Formula & Symmetry & System & Method & Remark & Result \\
\hline
fluorinated α-Al2O3(0001), with 10.2 F per nm² & - & reaction Al(acnac)2* + F* → Al vacancy + AlF(acnac)2(g) (acnac = 4-iminopent-2-en-2-olate) at a top Al atom (originally bonded to 3 F and 3 O), in a rebuilt form of the surface, 1.37 nm² cell & HSE06-D3(BJ)//r2SCAN+rVV10 & not checked against measurements; the surface has many rebuilt forms, and lower ones may exist & desorption energy of the etch product 6.25 eV \\
Al at the [1-10]-tilt Σ3 (111) symmetric grain boundary in bcc W & - & W-site substitution, solute areal density 5.75 nm⁻² & r2SCAN meta-GGA & the solute changed the boundary's structure & shortest Al-W distance 2.45 Å; Bader charge of the Al solute 1.68 e; expansion normal to the boundary, relative to the clean one -0.27 Å \\
interstitial H in amorphous InGaZnO4 of low density (4.75 g/cm³) & - & 168-atom sample no. 3 & HISS + transition-state theory with r2SCAN prefactors & a learned potential made the glass; the activation energy is too high, to judge by measurements & log10 of the defect's diffusivity in cm²/s (charge +1, at 100 °C) -24.8; log10 of the defect's diffusivity in cm²/s (charge +1, at 200 °C) -19.9; log10 of the defect's diffusivity in cm²/s (charge +1, at 300 °C) -16.7; log10 of the defect's diffusivity in cm²/s (charge +1, at 400 °C) -14.5 \\
gaseous GaHBr2 & - & name: dibromohydridogallium & binary-encounter-Bethe (BEB) theory on G0W0 levels//ωB97X-D3(BJ) & not checked against measurements & electron energy at the peak of the ionization cross section 64 eV \\
amorphous Ga-Zn-O with Ga:Zn = 1:2 & - & O atom (bonded to 1 Ga and 3 Zn; 2.89 Å from the defect) at interstitial H (charge -1; as H on metal; nearest metals Ga at 1.5 Å, Ga at 2.6 Å, Zn at 2.9 Å, Zn at 3.0 Å and Ga at 3.1 Å) & LAK on r2SCAN geometries & such values missed their lab check; a learned potential made the glass; usually not the lowest form at this charge; includes a lasting rearrangement of the glass & quadrupole coupling C_Q of ¹⁷O 4.44 MHz \\
α-cristobalite SiO2(101) with a single-silanol density of 4.9 nm⁻² & - & band of the Si-O stretch of OH bonded to Si (mixed with the bend of OH bonded to Si; motion of the slab's own bonds; 6 modes per cell) at the reacting site before the step O-H* + SiMe3(OMe) → O-SiMe2(OMe)* + CH4, computational cell 1.6 nm² in area & rev-vdW-DF2 & - & mean length of the stretching bonds 1.645 Å \\
cubic diamond (carbon) & - & Mg(C)-Si(C), charge -1, spin 1/2, about Cs symmetry, nucleus: Mg with 9 C at 1.80 to 2.22 Å and 1 Si at 2.22 Å, part of the defect, 1.8 Å from the atom with the most spin & r2SCAN on HSE06 geometries & - & quadrupole coupling eQVzz/h of ²⁵Mg -16.9 MHz; net spin on the atom (in its Voronoi cell) 0.022 electrons \\
perovskite BaTiO3:Nd,Al (4 Nd_Ba + 4 Al_Ti per 8 f.u.) & - & one SQS supercell, zero stress, Cc symmetry, a_pc ≤ b_pc ≤ c_pc & PBEsol on r2SCAN+rVV10 geometries & this method missed its lab check & optical permittivity along a 5.53; optical permittivity along b 5.53; optical permittivity along c 5.47 \\
vitreous Al3O3N & - & one triplet O2 molecule & r2SCAN+rVV10 & not checked against measurements; a learned potential made the glass; the search can miss sites where the gas takes an electron or reacts; in some cells the gas is partly an ion, which semilocal DFT favours, or another electronic state may be lower, or some of the gas's spin passes to the glass & solution energy at the lowest site (from the free gas, negative if bound, median over 5 cells) 1.09 eV; solution energy at the lowest site with zero-point energy (from the free gas, negative if bound, median over 5 cells) 1.15 eV \\
β-Si3N4(0001) (NH2: 6.0 nm⁻², NH: 6.0 nm⁻²) & - & band of the antisymmetric N-H stretch of NH2 bonded to Si (one mode per cell) at the reacting site before the step N-H* + N-HfCl3* → (N)2HfCl2* + HCl (earlier: HfCl4 binds at N-H and loses Cl as HCl), computational cell 1.5 nm² in area & rev-vdW-DF2 & such values missed their lab check in r2SCAN+rVV10 & harmonic wavenumber 3526 cm-1 \\
Ga7AlAs8 & F-43m & La on Al's site, an ordered alloy, with the pure elements as reservoirs & r2SCAN with HSE06 band edges & not converged with the cell's size; not checked against measurements & formation energy with Fermi level in mid gap 0.57 eV; most stable charge with Fermi level in mid gap 0.00 e \\
4H-SiC & P63mc & N on C's site next to O on C's site, on the hexagonal site of C and the hexagonal site of C, net spin 0 μB at charge +3 and 1 μB at charge +2 & r2SCAN meta-GGA & the pair isn't bound at some charges; this method missed its lab check & transition level above valence band (+3/+2) 1.23 eV; transition level below conduction band (+3/+2) 1.37 eV \\